DFT results

Formula & Space group & Method & Remark & Energy of mixing from Cs2PbCdBr6 and Cs2PbCdCl6 in the P4/mmm structure [meV/atom] \\
\hline
Cs2PbCdBr3Cl3 & Pmmm, No. 47 & GGA-PBEsol & doubtful: the cell and its end members may not have kept one structure & -2.889 \\